Nb-for-Pd substitution in amorphous Pd80Si20, mean across local environments, one per site by PBEsol on r2SCAN geometries (remark: not checked against measurements; a learned potential made the glass; other atoms move most in some hops; some hops end in hardly any well; sites were chosen for an easy hop of the host's atom) => barrier to jump into a neighbouring Pd vacancy 0.40 eV